hydroxylated (0001) surface of wurtzite ZnO with 5.6 bridging OH groups per nm², O atom (in C2F3O2; bonded to C, and to Zn of the surface; one of 2 alike) of the adsorbed product of the step OH* + CF3COOH → O2CCF3* + H2O, adsorbate coverage of 0.92 per nm² by r2SCAN ΔSCF on r2SCAN+rVV10 geometries (remark: its lab check passed, but had no case like this; the slab has an unscreened polarization field; the slab's own field lowers the top's lines by roughly 0.2 eV against the substrate's; the product may have lower forms) => O 1s XPS binding energy referred to the vacuum level of the surface before adsorption and calibrated to a single measured peak 535.71 eV, O 1s CLS relative to the substrate component 2.44 eV, ΔBE_initial(O 1s) vs. substrate peak 1.19 eV
bare alpha-Al$_{2}$O$_{3}$ (0001), C atom (bonded to 3 H and C; C-C 1.48 Å) of intact adsorbed acetylacetone (enol), adsorbate coverage of 0.73 per nm² by PBEsol ΔSCF on r2SCAN+rVV10 geometries (remark: not checked against measurements; at best metastable, as a reacted form is lower) => C 1s core-level shift (CLS) referenced to the C atom bonded to 3 H and one C, 1.50 Å from the adjacent heavy atom, in an isolated acetylacetone molecule -0.29 eV
4H-silicon carbide [#186], silicon-site nickel, 4H polytype, charge +1, spin 1/2, on the hexagonal site of Si, about Cs symmetry, nucleus: C with 3 Si at 1.89 to 1.91 Å and 1 Ni at 1.92 Å, 1.92 Å from the atom with the most spin, mean of 2 alike by HSE => isotropic HFCC for ¹³C 3.50 MHz, anisotropic ¹³C HFC A$_{aniso}$ (A∥ = A$_{iso}$ + 2A_aniso) 6.77 MHz, net unpaired spin inside the atomic Voronoi polyhedron -0.015 electrons, p-projected spin magnetization within the atom's PAW sphere -0.015 electrons
β-Si$_{3}$N$_{4}$(0001) surface terminated with 6.0 OH nm⁻² and 6.0 NH nm⁻², reaction O-[C4H12NSi]* + HfCl4 → O-HfCl3* + [C4H12NSi]Cl at a full inhibitor layer of bis(dimethylamino)dimethylsilane (bound by SiMe2(NMe2)2 + H* → SiC4H12N* + C2H7N; 2.0 per nm²), less one molecule per cell,, slab cell with a surface area of 1.50 nm² by r2SCAN+rVV10 (remark: the slab has a lower form) => transition-state Si–Cl distance (reacting atoms) 2.80 Å, transition-state Hf–O distance (reacting atoms) 2.26 Å, transition-state Si–O distance (reacting atoms) 2.49 Å, transition-state Hf–Cl distance (reacting atoms) 2.42 Å
Na interstitial in a-Ta$_{75}$Si$_{25}$, initially placed in the largest voids and relaxed, averaged over sites by r²SCAN (remark: not checked against measurements; a learned potential made the glass) => dissolution energy relative to bulk Na 4.15 eV
α-cristobalite SiO2(101) with 4.9 single silanols per nm², C atom (in C12H15HfO; bonded to H, 2 C and Hf; one of 8 alike) of the adsorbed product of the step O-Hf(MeCp)2(OMe)* + H2O + H2O → O-Hf(MeCp)2(OH)* + MeOH + H2O (earlier: Hf(MeCp)2Me(OMe) binds at O-H and loses Me as CH4), coverage 0.61 per nm² by PBEsol ΔSCF on r2SCAN+rVV10 geometries (remark: its lab check passed, but had no case like this; the product may have lower forms) => C 1s XPS binding energy referred to the vacuum level of the surface before adsorption and calibrated to a single measured peak 290.28 eV
Si–O bond-breaking reaction of water with Si(OH)$_{2}$F-OSiH$_{3}$ (a cluster mimicking SiO$_{2}$) promoted by aqueous ethane-1,2-diamine, 3 additional explicit H₂O, etchant at 1 mol L⁻¹, associative reaction path by PBE0-D3(BJ)/SMD//B3LYP-D4 (remark: this method missed its lab check; the change with temperature is unreliable) => decadic logarithm of the Eyring–Polanyi rate per bond in s⁻¹ at 80 °C with etchant at 1 mol dm⁻³ 5.5
Al(CH$_{3}$)Br$_{2}$ adsorbed on the Mo(111) surface by rev-vdW-DF2 => nearest-neighbour Al_ads–Mo_surf distance 2.67 Å, nearest-neighbour Br_ads–Mo_surf distance 2.59 Å, nearest-neighbour C_ads–Mo_surf distance 2.27 Å, maximum Al-Br bond length within the adsorbate 2.60 Å, aluminum–carbon bond length in the adsorbate 2.18 Å, maximum C-H bond length within the adsorbate 1.11 Å
Al$_{0.75}$Sc$_{0.25}$N (wurtzite), Ga content 8.33% of cation sites, (0001) film, +2% biaxial strain, Al$_{32}$Sc$_{12}$Ga$_{4}$N$_{48}$ SQS cell, homogeneous polarization switching via the h-BN-like structure by DFT-LDA => ½ΔP on switching, c-axis component 104.3 μC/cm2
amorphous In-Ga-Zn oxide (In:Ga:Zn = 2:1:2), O atom (bonded to 2 In, 1 Ga and 1 Zn; 3.09 Å from the defect) at an O vacancy (charge 0; the missing O was bonded to 3 In; nearest metals In at 1.8 Å, In at 1.9 Å, In at 2.5 Å, In at 3.2 Å and Zn at 3.5 Å) by r²SCAN (remark: not checked against measurements; a learned potential made the glass; with the core hole its sign may differ) => initial-state ΔBE(O 1s) vs. the O mean in the defect-free film 0.37 eV, initial-state ΔBE(O 1s) vs. the same atom without the defect -0.01 eV
the gas-phase reaction MoO2Cl → MoOCl + O by a collision-limit estimate on ωB97M-V//PBE0-D3(BJ) with Lindemann falloff (remark: not checked against measurements) => log10(k$_{max}$ / s⁻¹) at 300 °C in 100 Pa N$_{2}$, with k$_{max}$ an upper bound on the rate constant -39.5
gaseous AsH2(OEt), name: ethoxyarsine by r2SCAN-D4//ωB97X-D3(BJ) (remark: not checked against measurements; the ion is at best metastable) => EA_ad -0.15 eV, vertical detachment energy (VDE) of the anion 0.88 eV